- h-BN in P6$_{3}$/mmc, #194, Al$_{\mathrm{B}}$-N$_{\mathrm{B}}$ associate, at the measured lattice, charge +1, spin 1/2, about C1 symmetry, nucleus: B with 3 N at 1.43 to 1.47 Å, 2.48 Å from the atom with the most spin: r²SCAN on HSE06 geometries C$_{Q}$(¹¹B) 3.48 MHz, atomic spin population (Voronoi partitioning) 0.012 electrons